Computed values

r2SCAN meta-GGA predicts that In$_{4}$Y$_{2}$CaSr (R$\bar{3}$m) has a lightness in the CIE L*a*b* color space of 83, an a* of -2, a CIELAB b* of -2 and a C*$_{ab}$ of 3. r2SCAN meta-GGA predicts that W$_{3}$Ta$_{3}$B$_{4}$ (Amm2) has a lightness in the CIE L*a*b* color space of 77, an a* of 2, a CIELAB b* of 1 and a C*$_{ab}$ of 2. r2SCAN meta-GGA predicts that In$_{2}$Ag$_{4}$MgSr (R$\bar{3}$m) has a lightness in the CIE L*a*b* color space of 82, an a* of 11, a CIELAB b* of -2 and a C*$_{ab}$ of 12. r2SCAN meta-GGA gives PtMoNb$_{14}$ (P4/mmm) a lightness in the CIE L*a*b* color space of 84, an a* of 1, a CIELAB b* of 4 and a C*$_{ab}$ of 5. r2SCAN meta-GGA predicts that ordered CuSe$_{0.5}$S$_{0.5}$ (I$\bar{4}$2d) has a lightness in the CIE L*a*b* color space of 88, an a* of -2, a CIELAB b* of 59 and a C*$_{ab}$ of 59. r2SCAN meta-GGA predicts that Ga$_{3}$Pd$_{4}$Y$_{2}$Ge (P$\bar{4}$m2) has a lightness in the CIE L*a*b* color space of 81, an a* of 1, a CIELAB b* of 12 and a C*$_{ab}$ of 12. r2SCAN meta-GGA predicts that Sn$_{3}$InPd$_{4}$Y$_{2}$ (P$\bar{4}$m2) has a lightness in the CIE L*a*b* color space of 75, an a* of 4, a CIELAB b* of 10 and a C*$_{ab}$ of 11. r2SCAN meta-GGA gives CuPd$_{3}$Mg$_{4}$ (R$\bar{3}$m) a lightness in the CIE L*a*b* color space of 84, an a* of 10, a CIELAB b* of 6 and a C*$_{ab}$ of 12. r2SCAN meta-GGA gives TaPd4Au3 (C2/m) a lightness in the CIE L*a*b* color space of 81, an a* of 0.00, a CIELAB b* of -4 and a C*$_{ab}$ of 4. r2SCAN+rVV10 gives Tl$_{2}$Cs$_{2}$Te$_{2}$Se (C2/m) a lightness in the CIE L*a*b* color space of 64, an a* of 16, a CIELAB b* of 19 and a C*$_{ab}$ of 25. r2SCAN+rVV10 predicts that ZrSbSe$_{4}$ (C2/m) has a lightness in the CIE L*a*b* color space of 61, an a* of 9, a CIELAB b* of 1 and a C*$_{ab}$ of 9. r2SCAN+rVV10 gives Pb2EuS3 (P-3m1) a lightness in the CIE L*a*b* color space of 60, an a* of 1, a CIELAB b* of -8 and a C*$_{ab}$ of 8.